Calculated properties

cubic Y2O3 (space group No. 206), Hf_Y-Hf_Y, charge -1, spin 1/2, on the Y site with 6 O at a mean 2.28 Å and the Y site with 6 O at a mean 2.28 Å, about C1 symmetry, nucleus: Y with 6 O at 2.25 to 2.36 Å, 3.77 Å from the atom with the most spin by DD-PBE0 on HSE06 geometries (remark: hardly checked against measurements for such a metal; the orbital term is left out, and may be large; the isotropic part lacks core polarization) → isotropic hyperfine constant a of yttrium-89 -28.6 MHz, anisotropic ⁸⁹Y hyperfine parameter b (A∥ = a + 2b) -3.54 MHz